At the DSH level, a neutral Va_S center in Na6O9S2 (space group I4/mmm, no. 139) (cell size N_atoms = 34) shows a calculated widest band gap in the vicinity of the Fermi level of 5.781 eV, a calculated energy gap between occupied and unoccupied states of 5.781 eV, a net magnetic moment of the simulation cell (spin only) of 6 Bohr magnetons and a maximum local spin moment of 1.401 Bohr magnetons. At the GGA-PBEsol level, Co3Fe2Ni2 (space group C2/m, no. 12) shows a formation energy from the elements of 0.00 eV per atom. According to PET-OMAD-S (machine-learned potential), LaPtPdIn (space group P63mc) (remark: without LO-TO splitting) has a maximum zone-center phonon frequency (no LO-TO splitting) of 158 cm⁻¹. At the HSE03 level, a neutral Al_Au center (8-fold site) in Al4Au2SiY (space group P4/nmm, no. 129) (cell size N_atoms = 32) shows an electronic DOS in a window of about ±0.4 eV centered on the Fermi energy of 0.215 states/eV per atom. At the HSE12 level, rutile magnesium difluoride shows a calculated smallest direct gap of 10.02 eV. When it is measured, the band gap is 12.2 eV. According to BEEF-vdW, Co8Ge4LiZn3 (space group I4/mmm, no. 139) has an electronic DOS in a window of about ±0.4 eV centered on the Fermi energy of 0.535 states/eV per atom. At the optB86b-vdW level, Ag2Se4W (space group I-42m, no. 121) (remark: doubtful: it includes the strain energy of another functional's geometry) shows a formation energy from the elements of -0.15 eV per atom. According to r²SCAN, the (101) surface of Mg2Y3Sc (space group P4/mmm) (3.5 Å film) has an electronic DOS in a window of about ±0.2 eV centered on the Fermi energy of 2.161 states/eV per atom. At the r2SCAN+SOC level, the (110) surface of YRhGe (space group Pnma) (9.1 Å film) (remark: doubtful: it includes the strain energy of another functional's geometry) shows a surface energy per unit area of 1.79 J/m^2. At the r²SCAN level, a neutral B_i center in MoNi4Ru3 (space group Cm, no. 8) (24-atom host supercell, chemical potentials taken from the elemental phases) shows an E_form of 0.53 eV. According to rev-vdW-DF2, As4Fe(001) (space group C2/m, no. 12) (9.3 Å thick film) has a WF of 4.98 eV. At the r2SCAN+SOC level, Ag5IrSc6 (space group Immm, no. 71) shows an electronic DOS in a window of about ±0.4 eV centered on the Fermi energy of 0.726 states/eV per atom. At the r²SCAN level, In substituting for Sn in NbNiSn (space group P63/mmc) (1 in 12) shows an electronic DOS in a window of about ±0.4 eV centered on the Fermi energy of 0.773 states/eV per atom. According to GGA-PBEsol, a film, in (110) orientation, of CuK2O2 (film thickness ~11 Å, plane indexed on the ordered lattice, Ni replacing the outermost Cu atoms) has an average nearest-neighbour interatomic distance of 2.106 angstrom, a separation of the outermost nuclei along the surface normal of 8.206 angstrom and a minimum distance d_min from a substitution site to any atom in the rest of the slab of 1.684 angstrom. At the r2SCAN+D3(BJ) level, a neutral Ga vacancy in Sr3Ga2As4 (space group C2/c) (36-atom cell, from the pure elements) (remark: doubtful: it includes the strain energy of another functional's geometry) shows an E_form of 3.22 eV. At the HSE level, Pt substituting for Ni in SrNiCuZn (space group R3m) (1 in 8) (remark: doubtful: it includes the strain energy of another functional's geometry) shows an energy of substitution of -1.56 eV. At the GGA-PBEsol level, a Hg_In center in AlGa3In4Se8 (space group P-42m, no. 111) (sublattice concentration 1/8) shows an energy of substitution of 0.71 eV. According to BEEF-vdW, Nb substituting for Ti in MgZrTiO5 (space group Cmc21) (1 in 6) (remark: doubtful) has a net magnetic moment of the simulation cell (spin only) of 0.395 Bohr magnetons and a maximum local spin moment of 0.243 Bohr magnetons. At the HISS level, the (0001) surface of Co2Sn3 (space group P63/mmc) (12.6 Å film) shows an electronic DOS in a window of about ±0.2 eV centered on the Fermi energy of 0.354 states/eV per atom. At the HSE level, Ag2Bi2Sr (space group P4/nmm, no. 129) shows a calculated Eg of 0.00 eV. At the optB88-vdW level, a neutral Va_Si center (site 1 of 2) in AsLa8Si5 (space group I-4, no. 82) (28-atom host supercell, chemical potentials taken from the elemental phases) (remark: doubtful: it includes the strain energy of another functional's geometry) shows an E_form of 2.28 eV. According to N12, an Ag_Bi center in BiGaPt5 (space group P4/mmm, no. 123) (sublattice concentration 1/4) (remark: doubtful: it includes the strain energy of another functional's geometry) has an energy of substitution of 1.23 eV. According to HSE, a neutral Mg-on-Se antisite (5-fold site) in Ba3MgLa3Se8 (space group R-3m) (30-atom cell) has an electronic DOS in a window of about ±0.4 eV centered on the Fermi energy of 0.307 states/eV per atom. At the BLYP level, Bi substituting for Cd (next to 1 Se and 3 Te) in Cd2SeTe (space group P3m1) (1 in 16) (remark: doubtful: the moment doesn't fit the electron count, so bands are partly filled on this k-mesh) shows a net magnetic moment of the simulation cell (spin only) of 0.662 Bohr magnetons and a maximum local spin moment of 0.326 Bohr magnetons.